First-principles data

C6H18AlCl3N2 [#62] (uniaxial strain ε = -1% along [100]) was studied in r2SCAN+D4, where its mean electron mass equals 1.15 electron masses.

GaB4As3PSb [#1] (under biaxial strain of +2% in the (100) plane, other dimensions fixed) was studied in DFT (r2SCAN) (remark: doubtful), where its mean electron mass equals 0.30 electron masses.

C22H8S6 [#2] (external pressure of 1 GPa) was studied in r2SCAN+rVV10 (remark: doubtful), where its mean electron mass equals 7.80 electron masses.

Within r2SCAN+D3(BJ), rocksalt SrO is found to have a mean electron mass of 0.51 electron masses. In the lab, it shows an electron mass of 0.77 m_e (polaron, Hall mobility).

RaSrSTe [Cm] was studied in DFT (PBEsol), where its mean electron mass equals 0.40 electron masses.

Within WC, scheelite-type MoCaO4 (+2.25% [110]/[001] shear strain) is found to have a mean electron mass of 2.80 electron masses.

Within SCAN, Hf3TiO8 [P-4m2] is found to have a mean electron mass of 1.40 electron masses.

C6H8N2O2 [#14] was studied in r2SCAN+D3(BJ)+SOC, where its mean electron mass equals 2.63 electron masses.

Within DFT (PBEsol), 6H-SiC [P63mc] (+2.25% shear strain between [1-100] and [11-20]) is found to have a mean electron mass of 0.46 electron masses. In experiments on unstrained SiC (6H, P63mc), the electron mass is 0.61 m_e.

Ag2TeI6 [#148] was studied in TASK (remark: doubtful), where its mean electron mass equals 3.05 electron masses.

CdPbSe2 [#38] was studied in TASK (remark: doubtful: the gap is so narrow that the bands may be inverted), where its mean electron mass equals 0.33 electron masses.

ordered Ga0.625Al0.375As [#160] was studied in DFT (PBEsol), where its mean electron mass equals 0.05 electron masses.

Within HSE06+D3(BJ), C2N2Te3 [#62] is found to have a mean electron mass of 0.64 electron masses.

MnCsBr3 [#194] ((0001) plane strained biaxially by +2%) was studied in PBEsol+U (remark: not the ground state), where its mean electron mass equals 1.36 electron masses.

ordered Ge0.75Si0.25 [#12] (uniaxial strain ε = +0.5% along [100]) was studied in DFT (PBEsol) (remark: doubtful), where its mean electron mass equals 0.12 electron masses.

Within rVV10, C14H8Se2 [#61] (external pressure of 2 GPa) is found to have a mean electron mass of 1.68 electron masses.

MgCa5Te5S [#8] ((100) plane strained biaxially by +1.5%) was studied in DFT (PBEsol) (remark: doubtful), where its mean electron mass equals 0.37 electron masses.

Within AM05, AlIn2P3 [#44] is found to have a mean electron mass of 0.11 electron masses.

Within r2SCAN+D3(BJ), C16H6S6 [C2/c] (at 3 GPa) is found to have a mean electron mass of 2.10 electron masses.

PbBeNa2P2 [#156] was studied in DFT (LDA) (remark: doubtful: the gap is so narrow that the bands may be inverted), where its mean electron mass equals 0.38 electron masses.

PdS2Br6 [#2] (same cell size and shape as PdSe2Br6) was studied in r2SCAN+D3(BJ), where its mean electron mass equals 1.76 electron masses.

C18H16S2 [#14] (external pressure of 3 GPa) was studied in rVV10 (remark: doubtful: the cell isn't fully relaxed), where its mean electron mass equals 2.14 electron masses.

Within HSE06+D3, Kr [#229] is found to have a mean electron mass of 0.53 electron masses. In the lab, Kr (solid, Fm-3m) shows an electron mass of 0.5 m_e (from Wannier series of methyl iodide impurity, impurity absorption spectra).

TiSiC2 [#186] (under uniaxial strain of +1.5% in the [11-20] direction, other dimensions fixed) was studied in DFT (LDA), where its mean electron mass equals 0.68 electron masses.

Within r2SCAN+D3(BJ), SnH2F2 [#15] (external pressure of 4 GPa) (remark: doubtful) is found to have a mean electron mass of 0.80 electron masses.

BaLi2SiO4 [#121] ((100) plane strained biaxially by +2%) was studied in DFT (PBEsol), where its mean electron mass equals 0.50 electron masses.

Tl2LaAcTe3Se [#12] ((001) plane strained biaxially by -1%) was studied in DFT (PBEsol), where its mean electron mass equals 0.64 electron masses.

Within HSE12, triclinic tetrathiafulvalene (C6H4S4) (external pressure of 1.5 GPa) (remark: doubtful) is found to have a mean electron mass of 2.06 electron masses.

Within AK13, Sr3GeO5 [#215] is found to have a mean electron mass of 0.75 electron masses.

Within DFT (PBEsol), SiGe2N4 [P21/m] is found to have a mean electron mass of 0.34 electron masses.

Within PBEsol+D3(BJ), SnCaO3 [#148] ((0001) plane strained biaxially by -3%) is found to have a mean electron mass of 0.38 electron masses.

Within DFT (r2SCAN), InCs2H5 [#123] is found to have a mean electron mass of 0.42 electron masses.